| compound | symmetry | theory | N(E) within ~0.2 eV of EF [states/eV per atom] | average Fermi velocity [10⁵ m/s] |
|---|---|---|---|---|
| Pt1 Rh1 | #166 | GGA-PBE | 1.685 | 4.329 |